Computed values

Calculations on Ga4Te2SeS (P3m1) with DFT-LDA yield a computed smallest direct gap of 0.452 eV.